Calculated properties

benzaldehyde adsorbed on dried amorphous SiO2, with strained, exposed Si and 1.4 free OH per nm², molecular adsorption, coverage 0.69 nm⁻²
functional: ωB97M-V//r2SCAN+rVV10
remark: the same calculation in r2SCAN+rVV10 missed its lab check; one small patch, and a learned potential made the glass; the surface is metastable, as it has a lower form; at best metastable, as a reacted form is lower in r2SCAN+rVV10
ΔE_ads (negative means binding): -1.44 eV